| compound | symmetry | functional | remark | energy of formation [eV per atom] |
|---|---|---|---|---|
| Mg2ZnSSe2 | P3m1 | r²SCAN+rVV10+SOC | - | -1.29 |
| ordered In0.5Al0.5Te | I4/mcm | r2SCAN | doubtful: it includes the strain energy of another functional's geometry | -0.45 |
| InAlNSb | P3m1 | BLYP | - | -0.07 |
| NbWS3Se | P3m1 | r²SCAN+D3(BJ) | - | -1.03 |
| Ta2HfMoP4 | P3m1 | vdW-DF3-opt1 | - | -0.95 |
| LaCu4Ag2 | I4/mmm | PET-OMAD-S (machine-learned potential) | - | -0.03 |
| Cu2HgSiSe4 | I-42m | SCAN | doubtful: it includes the strain energy of another functional's geometry | -0.31 |
| aluminum monoxycarbide (Al2CO) | R-3m | vdW-DF | - | -1.42 |
| MgGa2SiO6 | I4/m | r²SCAN+D3(BJ)-ATM | doubtful: it includes the strain energy of another functional's geometry | -2.05 |
| RuCuIn | P4/nmm | r2SCAN | - | 0.06 |
| CrV2ScN | P4/mmm | r2SCAN | doubtful: the cells may be in different spin or electronic states, so their differences needn't come from the stated change | -0.30 |
| RbSrRhF6 | P312 | HSE06 | - | -2.77 |